DFT results

- AlZn2AgTe4 [I-42m]: HSE06 theoretical minimum direct energy gap 2.08 eV, bandgap calculated with spin–orbit coupling (SOC) 1.83 eV
- GaInCs2F6 [Fm-3m]: r2SCAN+rVV10 bulk modulus B 46 GPa
- Ta4SiTe4 [Pbam]: r2SCAN elastic shear modulus 13 GPa, tensile modulus 33 GPa
- RhAsSe [Pna2_1]: HSE06 theoretical VBM–CBM gap 1.37 eV
- Mn7CoO8 [F-43m]: r2SCAN maximum local magnetic moment 3.85 Bohr magnetons, saturation magnetisation μ_0M_s 0.00 T, energy advantage of parallel spin alignment over the best alternative arrangement -276 meV per magnetic atom
- Mo2Li2O7 [P-1]: r2SCAN+U+rVV10 theoretical minimum direct energy gap 3.49 eV
- AlTaFe2 [P4/mmm]: r2SCAN mass per unit volume 10.51 g cm⁻³, energy above the lowest-energy combination of other phases 25 meV per atom, cohesive energy 5.48 eV atom⁻¹
- MnMg9O10 [Cmmm]: r2SCAN elastic shear modulus 123 GPa, tensile modulus 296 GPa
- TaSe2 [P-62c]: r2SCAN+rVV10 (remark: the magnetic order is undecided) maximum local magnetic moment 0.38 Bohr magnetons, saturation magnetisation μ_0M_s 0.12 T, modulus of the electron spin polarization P(EF) 36 %, energy advantage of parallel spin alignment over the best alternative arrangement 1 meV per magnetic atom
- Li4Mg2SiTe2 [P-3m1]: r2SCAN net spin moment 0.00 μB/atom
- A-La2O3: r2SCAN r2SCAN electronic dielectric constant 4.45 [lab value: electronic permittivity 4 (refractive index squared)]
- Sn3Ba4O10 [I4/mmm]: r2SCAN net spin moment 0.00 μB/atom
- Al7Co8 [P4/m]: r2SCAN cell volume per atom 11.4 Å^3/atom
- PbInNb12Si4C6 [P-6]: r2SCAN cell volume per atom 14.7 Å^3/atom
- AlAuCd2S4 [I-42m]: r2SCAN net spin moment 0.00 μB/atom
- W12Po2Se11S11 [P31m]: r2SCAN+D4 bulk modulus B 50 GPa